Simulation summary

[PBEsol] Ga₂AlAs₃ (gallium aluminum arsenide) (#115), ordered P-4m2 structure with 22% unlike-atom pairs: total energy minus that of the P-4m2 configuration in which 44% of pairs are unlike = -1.044 meV/atom